monoclinic PtCu2F6 (space group C2/c) by r²SCAN+U+rVV10 => ωp 1.90 eV, root-mean-square Fermi velocity 2.46 ×10⁵ m/s, ρλ 51.6 ×10⁻¹⁶ Ω m², lowest plasma frequency ωp 0.20 eV, maximum Drude plasma frequency 3.12 eV, ρλ along the most favorable axis 25.1 ×10⁻¹⁶ Ω m²